FeRu3Zn2Ge2 in I4mm by PBE → density of states N(E) averaged over approximately E_F ± 0.4 eV 0.792 states/eV per atom, spin polarization near the Fermi level -47.35 %, highest spin magnetic moment among all atomic sites 2.145 μ_B, mixing enthalpy with respect to P4/mmm Ru2ZnGe and P4/mmm Fe2ZnGe -9.575 meV per atom
monoclinic diindium trioxide in P21/m, no. 11 by PBEsol → E_f -1.6 eV/atom; vs experiment: In2O3 (cubic, Ia-3): formation enthalpy -925.79 kJ/mol (298.15 K)
wurtzite gallium monoarsenide(10-10) surface, 14.1 Å thick film by PBE → mean distance to the closest neighbouring atom 2.470 angstrom, slab thickness d between the centres of the outermost atoms 12.28 angstrom, minimum distance between any two atoms 2.403 angstrom
Cu3Au-type Ir3Zr by PBE → E_f -0.7 eV/atom
tetragonal C2NbTa(110) surface in P4/mmm, no. 123, 8.9 Å thick film by MACE-MPA-0 (machine-learned potential) → surface energy 1.7 J m-2
InGa4As5 in Imm2, (100) surface, 6.2 Å film by LDA → ionization energy 5.1 eV
YSc2In2N5 in C2/m by r²SCAN → hole conductivity effective mass (directional harmonic mean) 0.680 m_0
trigonal In3SSeTe in P3m1, no. 156 by PBE (remark: doubtful: it includes the strain energy of another functional's geometry) → E_f -0.4 eV/atom